DFT results

Task: estimate the r2SCAN+rVV10 result for a wurtzite Al0.67Sc0.33N(0001) film sandwiched between two Ni(111) electrodes under short-circuit boundary conditions (8 cation planes thick, ordered alloy with zigzag chains of the rarer cation, fcc Ni strained to fit the film, abrupt single-domain model, at the interface that the polarization points away from) (remark: not checked against measurements).
Answer: areal number density of film Sc to electrode Ni contacts 15.7 per nm², minimum distance between Sc in the film and Ni in the electrode 2.57 Å and mean contact distance between the film's scandium and the electrode's nickel atoms 2.98 Å